Calculated properties

| Formula | Symmetry | Case | Theory | Remark | Result |
|---|---|---|---|---|---|
| NbO (niobium(II) oxide) | Pm-3m | species: O2 | DFT (r2SCAN) | - | −ΔE_rxn for O2 uptake 8.12 eV per molecule; relative mass taken up as O2 in the first step 7.3 % |
| Au2Cs2Se3 | C2/c | - | r²SCAN+rVV10 | the crystal is unstable | −ΔE_rxn for O2 uptake 3.47 eV per molecule |